Simulation summary

r2SCAN run on tetragonal NbPt₃ (I4/mmm, tetragonal) finished: formation energy = -0.71 eV/atom
PBEsol run on monoclinic Ag₃Ba₄Cu₃ (P2₁/m, monoclinic), 2/2 superlattice finished: formation energy = -0.04 eV/atom
MS0 run on orthorhombic Al₂NiSc (Cmcm, orthorhombic) (remark: doubtful: it includes the strain energy of another functional's geometry) finished: formation energy = -0.68 eV/atom
r2SCAN run on monoclinic FeIrLa₂Pd₂Sb₄ (P2₁/m, monoclinic), 2/2 superlattice finished: formation energy = -0.77 eV/atom
r2SCAN run on tetragonal AlCr₄Ga (P4/mmm, tetragonal), 1/1 superlattice (remark: doubtful) finished: formation energy = -0.12 eV/atom
r²SCAN+rVV10 run on monoclinic Pt₂S₂Se₆SnZr (Pm, monoclinic), 1/1 superlattice (remark: doubtful: it includes the strain energy of another functional's geometry) finished: formation energy = -0.74 eV/atom
r2SCAN run on cubic AgAu₄La (F-43m, cubic) finished: formation energy = -0.50 eV/atom
PET-OMat-S (machine-learned potential) run on ZrTiTa2V4Ge4 (Pmm2), 2 + 2 superlattice finished: formation energy = -0.51 eV/atom